Calculated properties

Formula; Case; Method; Result
sphalerite-structure GaN:(Li,Hf) with 4.17 at.% Li and 8.33 at.% Hf relative to all cations; zero stress, one Ga₄₂Hf₄Li₂N₄₈ special quasirandom structure (SQS); r²SCAN+rVV10; volume per cation 23.26 Å³
cation–anion codoped Pca2₁ Hf₀.₅Zr₀.₅O₂ (Sc on 3.12% of cation sites, H on 1.56% of anion sites); zero stress, one Zr₁₆Hf₁₅ScO₆₃H special quasirandom structure (SQS); r²SCAN+rVV10; "volume per cation 33.47 Å³; average anion off-centring along the polar direction, relative to the fluorite sites 0.285 Å"
polar orthorhombic (Pca21) ZrO2 with uncompensated vacancies on 3.12% of the O sites; (111) film at +2% biaxial strain, Zr32O62 cell, uniform polarization reversal through the tetragonal structure; r²SCAN+rVV10; "volume per cation at the transition state 34.43 Å³; computed E_gap (at the transition state) 1.32 eV"
wurtzite ZnS alloyed with Ca at 33.3% of the cation sites; zero pressure, single Zn₃₂Ca₁₆S₄₈ SQS realization, uniform (no nucleation or domain walls) switching through the layered hexagonal structure; r²SCAN+rVV10; "volume per cation at the transition state 43.78 Å³; c/a (TS) 1.351; computed E_gap (at the transition state) 2.32 eV"